| Crystal | Space group | Method | Remark | Enthalpy of mixing ΔH$_{mix}$ from the Fm-3m end members Cs$_2$AgTlF$_6$ and Cs$_2$AgTlCl$_6$ [meV atom⁻¹] |
|---|---|---|---|---|
| Cs2AgTlCl4F2 | I4/mmm | GAM | doubtful: the cell and its end members may not have kept one structure | 18.61 |